Simulation summary

- orthorhombic RuMgO4 (space group Pnc2, #30), +1.6% biaxial strain in the (001) plane: r2SCAN-L volume 10.7 Å³ per atom
- Mg3ScGaO6 (space group R3m): SOGGA mean electronic relative permittivity 3.618, long-wavelength refractive index (mean over directions) 1.902, birefringence (extraordinary less ordinary index) -0.066